Calculated properties

- amorphous InGaO_x (In/Ga = 1/5), In atom (neighbours O at 2.06, 2.08, 2.18, 2.18 and 2.23 Å; nearest metal Ga at 3.12 Å; 1.93 Å from the defect) at an O vacancy (charge +2; the missing O was bonded to 1 In and 2 Ga; nearest metals In at 1.9 Å, Ga at 2.0 Å, Ga at 2.6 Å, Ga at 2.7 Å and In at 3.3 Å): HSE06 on r2SCAN geometries (remark: such values missed their lab check, which had only other elements; a learned potential made the glass; includes a lasting rearrangement of the glass; the sign means little, as η is near 1) ¹¹⁵In NQCC (C_Q) 223 MHz, electric-field-gradient (EFG) asymmetry η 0.95